Computed values

We ran r2SCAN+rVV10 on Fm3̄m Pt (110) deposited on Pm3̄m YMg (110), fit 4 and found that its work of separation is 5.27 J/m², its shortest distance across is 2.60 Å and its contact potential is 1.80 eV.